Calculated properties

Task: estimate the r2SCAN meta-GGA result for As substituting for Si (site 2 of 2) in Pt10GeSi4 (space group P-1) (1 in 8).
Answer: substitution energy E_sub 1.74 eV

Q: What does r2SCAN+SOC give for the Au_Mg defect in Mg2Pt9Ag (space group P4/mmm) (1 in every 8 substituted) (remark: doubtful: it includes the strain energy of another functional's geometry)?
A: The substitution energy E_sub is 2.67 eV.